Compound & Symmetry & Method & Calculated energy band gap [eV] \\
\hline
thallium tetrafluoroaluminate & I4/mcm, no. 140 & DFT-HSE06 & 5.4 \\
Pt5Ga & P6_3/mcm, no. 193 & DFT-r2SCAN & 0.0 \\